Simulation summary

Ba3Lu2S6 [I4/mmm] by r2SCAN-L → cell volume per atom 29 Å3/atom
Na2In3Cl5 [C2/m] by DFT (PBEsol) → cell volume per atom 27 Å3/atom
Ca2ZrFeO6 [Fm-3m] by r2SCAN meta-GGA → cell volume per atom 12 Å3/atom
Rb2TlAsO4 [Imm2] by DFT (PBEsol) → cell volume per atom 20 Å3/atom
Al4AsO3 [I4/mmm] by DFT-LDA → cell volume per atom 13 Å3/atom
Ga3AlAs2Sb2 [R3m] by r2SCAN meta-GGA → cell volume per atom 26 Å3/atom
FrLuSe2 [R-3m], +1.6% biaxial strain in the (10-10) plane by SCAN+rVV10 → cell volume per atom 32 Å3/atom
Ti4Ru4C3N [I4mm] by MACE-MPA-0 (machine-learned potential) → cell volume per atom 11 Å3/atom
GeSi2 [Imma], at 6 GPa by r2SCAN meta-GGA → cell volume per atom 20 Å3/atom
K2TlCl3 [Immm], +0.5% biaxial strain in the (100) plane by SevenNet-0 (machine-learned potential) → cell volume per atom 33 Å3/atom
ScCoAl2 [P4/mmm] by DFT (PBEsol) → cell volume per atom 15 Å3/atom
Mg4TeO3 [P6_3mc] by DFT (PBEsol) → cell volume per atom 16 Å3/atom